Q: What does DFT-r2SCAN give for LaPdRh3Hg (space group R3m)?
A: The formation enthalpy is -0.37 eV/atom.

Task: estimate the DFT-HSE06 result for a neutral Sb vacancy defect in BaIn<sub>2</sub>Sb (space group P4mm) (vs. pure elements, 32 atoms/cell) (remark: doubtful: it includes the strain energy of another functional's geometry).
Answer: ΔE<sub>f</sub> 1.85 eV

Task: estimate the r²SCAN+rVV10 result for the (110) facet of La<sub>2</sub>Fe<sub>2</sub>P<sub>2</sub>N (space group C2/m) (slab thickness = 6.9 Å).
Answer: work function 2.25 eV

Task: estimate the r²SCAN+D3(BJ) result for a two-dimensional (2D) nanosheet of PdNb<sub>2</sub>S<sub>4</sub>Se<sub>2</sub> (space group C2/m) (layer number N = 1).
Answer: average nearest-neighbor distance 2.427 Å, separation of the outermost nuclei along the surface normal 3.538 Å, cell parameter a 3.309 Å and cell length b 18.42 Å

Task: estimate the DFT-PBEsol result for neutral P on the Ni site in NiSiP<sub>2</sub> (space group P-4m2) (32-atom supercell).
Answer: density of states within about 0.4 eV of the Fermi energy 0.330 states/eV per atom

Q: What does DFT-HSE06 give for CsTlI4 (space group P21/c)?
A: The calculated HOMO-LUMO gap is 2.333 eV.

Q: What does DFT-HSE06 give for a neutral H interstitial defect in Ba<sub>2</sub>AuP (space group R-3m) (28-atom supercell) (remark: doubtful)?
A: The net spin magnetic moment per cell is 0.250 Bohr magnetons and the largest on-site spin moment is 0.002 Bohr magnetons.

Task: estimate the DFT-PBEsol result for Hf<sub>2</sub>Au<sub>3</sub>Cu (space group P4mm).
Answer: frequency of the lowest Γ-point optical mode (negative values denote imaginary frequencies) 55.70 cm-1

Q: What does DD-RSH-CAM give for a neutral S vacancy defect (site 2 of 8) in Cd<sub>3</sub>ZnS<sub>4</sub> (space group P3m1) (48-atom supercell)?
A: The calculated largest gap near E<sub>F</sub> is 2.900 eV and the calculated HOMO-LUMO gap is 2.900 eV.

Q: What does DFT-HSE06 give for Ga<sub>8</sub>PAs<sub>5</sub>Sb<sub>2</sub> (space group Pmm2)?
A: The calculated largest gap near E<sub>F</sub> is 1.022 eV and the calculated HOMO-LUMO gap is 1.022 eV.

Q: What does DFT-HSE06 give for neutral Ge on the Ti site (next to 4 Ge and 1 Si) in Ti<sub>2</sub>V<sub>2</sub>GeSi (space group P4mm) (vs. pure elements, 24 atoms/cell) (remark: doubtful: it includes the strain energy of another functional's geometry)?
A: The ΔE<sub>f</sub> is 3.76 eV.

Task: estimate the DFT-HSE06 result for the (010) facet of Zr<sub>2</sub>TiC<sub>2</sub> (space group C2/m) (slab thickness = 9.3 Å).
Answer: calculated bandgap energy 0.00 eV